HISS gives an As atom occupying a Si lattice site complexed with the H interstitial in alpha-quartz silica (total magnetic moment 1 μB for q = -1 and 0 μB for q = -2, metastable configuration at q = -1) (remark: one charge is never the lowest (negative U); the pair isn't bound at some charges; such values missed their lab check) an E_opt (vertical), electron photoionization to the conduction band from charge -2 of 3.95 eV and a classical (Franck-Condon) emission energy for radiative hole capture at charge -2 of 5.03 eV.

r2SCAN+rVV10 gives In(acac)3 adsorbed on bare wurtzite ZnO(10-10) (0.54 intact molecules per nm²) (remark: partly dissociated, with a bond stretched by over 18%) a net Bader charge of the adsorbate of -0.05 e and an adsorption-induced vacuum level shift of -1.22 eV.

r²SCAN predicts that tetragonal HfO2 (P42/nmc) whose cation sites are 12.5% Y and 6.25% Si and whose O sites are 3.12% vacant for charge compensation (zero stress, one Hf26Y4Si2O62 special quasirandom structure (SQS)) (remark: not checked against measurements; the tetragonal cell is distorted, and is tetragonal only on average; the cell is held, and may deform if free) has a tr(ε_∞)/3 of 4.49.

rev-vdW-DF2 gives gaseous Cl5Sb in the saturated vapor over solid Sb2Cl10 (SMILES [Cl][Sb-]1([Cl])([Cl])([Cl])[Cl+][Sb-]([Cl])([Cl])([Cl])([Cl])[Cl+]1) (molecular crystal, sp. gr. P21/c, Z(primitive) = 4) (remark: this method missed its lab check on differences between like compounds; melting and decomposition are ignored; this functional's sublimation energies depend on the pseudopotentials) a gas-phase mole fraction at the 1 Torr saturation temperature of 1.

transition-state theory on PBEsol with r2SCAN+rVV10's prefactor gives an isolated Ir adatom on Ir(111) with 0.25 ML of Ga substituted into the surface layer (remark: not checked against measurements; the added element's arrangement is assumed; the prefactor is assumed, and may be tenfold off) a rate per path of the adatom exchange mechanism with a surface-layer atom at 25 °C of 40 s⁻¹, a rate per path of the adatom exchange mechanism with a surface-layer atom at 100 °C of 6200 s⁻¹, a rate per path of the adatom exchange mechanism with a surface-layer atom at 250 °C of 1.9e+06 s⁻¹ and a rate per path of the adatom exchange mechanism with a surface-layer atom at 400 °C of 4.6e+07 s⁻¹.

RPBE//rev-vdW-DF2 gives C2* → 2 C* on the Al/Ni-terminated NiAl(110) surface (remark: not checked against measurements) an energy change of the surface reaction, each species adsorbed on its own of 0.38 eV.

r2SCAN + T-matrix and Boltzmann transport gives B on Sn's site in rutile SnO2 [P42/mnm] (charge -1, B relaxed off the site, like an interstitial beside a vacancy, no free-carrier scattering, 1e20 defects/cm³) (remark: this method missed its lab check on dopants that give free carriers; the defect's scattering is probably a little low) an average rate of phonon scattering by defects at 1.5 THz of 4.1 ns⁻¹, an average rate of phonon scattering by defects at 2 THz of 15 ns⁻¹, an average rate of phonon scattering by defects at 3 THz of 100 ns⁻¹, an average rate of phonon scattering by defects at 4 THz of 120 ns⁻¹, an average rate of phonon scattering by defects at 6 THz of 170 ns⁻¹ and an average rate of phonon scattering by defects at 8 THz of 130 ns⁻¹.

r²SCAN gives LiIn [Fd-3m, No. 227] (r²SCAN geometry) (remark: the lattice has imaginary phonons at 295 K in one or more functionals) a ρ₀λ product (constant mean free path approximation) of 48.0 ×10⁻¹⁶ Ω m².

r²SCAN gives a Ga antisite on the In site in IGZO (InGaZnO4) [P2/m, No. 10] (cation-ordered structure, lowest-energy configuration for each charge state) (remark: not checked against measurements) a P_min (q = 0), lowest principal value of the elastic dipole tensor P_ij (P > 0 for expansion) of -11.2 eV, a median of the three elastic dipole tensor eigenvalues for the defect with charge 0 (positive when the crystal tends to expand) of -10.6 eV and a P_1 in the 0 charge state (elastic dipole principal values ordered P_1 ≥ P_2 ≥ P_3, positive for dilatation of the crystal) of -4.5 eV.

LAK gives HgIn [R-3m, No. 166] (r²SCAN geometry) an average Fermi velocity of 14.5 ×10⁵ m/s.

optB88-vdW//rev-vdW-DF2 predicts that the surface reaction AlI3_ads → AlI2_ads + I_ads on Al3Sc(111), Al/Sc termination (remark: the same calculation in rev-vdW-DF2 missed its lab check) has an energy barrier for the surface reaction from the adsorbed initial state of 0.20 eV and a saddle-point energy with respect to the gaseous reactant of -2.35 eV.

r2SCAN+rVV10//PBE0-D3(BJ) gives the gas-phase reaction Al(CH3CH(CH2)CH3)2(dmap) → Al(CH3NCH2CH(CH3)O)(CH3CH(CH2)CH3)2 + CH3 (dmap: 1-dimethylamino-2-propoxide) (remark: not checked against measurements) a reaction enthalpy at 298 K of 275.7 kJ/mol.

HISS gives a near-interface interstitial H atom in the Al2O3-on-GaN(0001) stack (5.1 Å inside GaN from interface 2, where its N face (000-1) meets Al2O3, charge +1 geometry bonded to 1 N, charge -1 geometry bonded to 3 Ga) (remark: one site in one model; one charge is only metastable; the same calculation in HSE06 missed its lab check) an E_t − E_v (+1/0), GaN of 4.31 eV.

r2SCAN+rVV10 gives Hf0.5Zr0.5O2:Sc (6.25 cat%) in the monoclinic P21/c phase with compensating V_O on 1.56% of sites (coherent with the (111) plane of the polar phase at +3% biaxial strain, in its own most stable orientation, one SQS supercell (Hf15Zr15Sc2O63)) a mean q_B(Sc) of 2.11 e, a mean q_B(Hf) of 2.72 e, a mean q_B(Zr) of 2.68 e and a mean q_B(O) of -1.35 e.

rev-vdW-DF2//r2SCAN+rVV10 gives ZrCp(NMe2)3 adsorbed on a free monolayer of MoS2 (0.72 intact molecules per nm²) (remark: not checked against measurements) an adsorption energy, defined as E(adsorbate/surface) − E(surface) − E(free adsorbate) of -0.73 eV.

ωB97X-D3(BJ) gives gaseous MgH(tBu)⁺ (doublet, cation of: (tert-butyl)hydridomagnesium) a Mg–H interatomic distance (central atom to ligand) of 1.658 Å, a Mg–C interatomic distance (central atom to ligand) of 2.238 Å and a θ(C–Mg–H) of 179 degrees.